Computed values

r²SCAN gives an O atom (of a hydroxyl; neighbours In at 2.12 Å (which has 5 O), In at 2.40 Å (5 O); H at 0.979 Å; 0.98 Å from the defect) at interstitial H (charge +1; as a hydroxyl; nearest metals In at 2.6 Å, In at 2.6 Å, In at 3.0 Å, Ga at 3.0 Å and Zn at 3.3 Å) in a-InGaZnO<sub>4</sub> (low density, 4.75 g/cc) (remark: not checked against measurements; a learned potential made the glass; without the cell's charged background, about 0.2 eV higher per unit of positive charge; with the core hole its sign may differ) an initial-state chemical shift of the O 1s binding energy from its mean in the defect-free film of 0.91 eV and a change in the atom's initial-state O 1s binding energy on introducing the defect of 0.92 eV.